First-principles data

Within rev-vdW-DF2, an ordered monolayer of the amine C4H11N (R-NH2 → RNH2*, R = butyl) on adsorbate-free Ti(0001) surface (molecules packed at 4.49 per nm², 1 to a cell) (remark: this kind of calculation missed its lab check; r2SCAN+rVV10's magnetism here may be an artefact; such tilts were far too large; without spin, though the layer may be magnetic) is found to have an inclination of the molecular tails to the surface normal of 24 deg.
An ordered monolayer of the carboxylic acid C12H25NO2 (R-COOH → RCOO* + ½ H2, R = 11-aminoundecyl) on bare (100) surface of TiN (molecules packed at 3.74 per nm², 1 to a cell) was studied in rev-vdW-DF2 (remark: this kind of calculation missed its lab check; such tilts were far too large), where its inclination of the molecular tails to the surface normal equals 48 deg.
An ordered monolayer of the aminosilane C8H21NSi (O-H* + R-SiMe2(NMe2) → O-SiMe2R* + HNMe2, R = butyl) on hydroxylated wurtzite ZnO(0001), with 5.6 bridging OH per nm² (molecules packed at 2.77 per nm², 1 to a cell) was studied in rev-vdW-DF2 (remark: this kind of calculation missed its lab check; the polar slab has an unscreened field; such tilts were far too large), where its inclination of the molecular tails to the surface normal equals 29 deg.
An ordered monolayer of the phosphonic acid C12H11O3P (R-PO(OH)2 → RPO3H* + ½ H2, R = biphenyl-4-yl) on adsorbate-free Co(0001) surface (molecules packed at 3.17 per nm², 1 to a cell) was studied in rev-vdW-DF2 (remark: this kind of calculation missed its lab check; such tilts were far too large), where its inclination of the molecular tails to the surface normal equals 47 deg.
Within rev-vdW-DF2, an ordered monolayer of the phosphonic acid C8H19O3P (R-PO(OH)2 → RPO3H* + ½ H2, R = octyl) on bare θ-TaN(0001), Ta termination (molecules packed at 3.36 per nm², 1 to a cell) (remark: this kind of calculation missed its lab check; such tilts were far too large; a packing that reacted further is lower, so the layer may not last) is found to have an inclination of the molecular tails to the surface normal of 54 deg.
An ordered monolayer of the carboxylic acid C19H38O2 (R-COOH → RCOO* + ½ H2, R = octadecyl) on bare ZrN(100) (4.77 molecules per nm², 1 per cell) was studied in rev-vdW-DF2 (remark: this kind of calculation missed its lab check; such tilts were far too large), where its inclination of the molecular tails to the surface normal equals 29 deg.
Within rev-vdW-DF2, an ordered monolayer of the phosphonic acid C10H6F17O3P (R-PO(OH)2 → RPO3H* + ½ H2, R = 1H,1H,2H,2H-perfluorodecyl) on adsorbate-free Re(0001) surface (molecules packed at 2.54 per nm², 1 to a cell) (remark: this kind of calculation missed its lab check; such tilts were far too large) is found to have an inclination of the molecular tails to the surface normal of 55 deg.
Within rev-vdW-DF2, an ordered monolayer of the phosphonic acid C10H6F17O3P (R-PO(OH)2 → RPO3* + H2, R = 1H,1H,2H,2H-perfluorodecyl) on adsorbate-free Al(111) surface (molecules packed at 3.63 per nm², 1 to a cell) (remark: this kind of calculation missed its lab check; such tilts were far too large) is found to have an inclination of the molecular tails to the surface normal of 32 deg.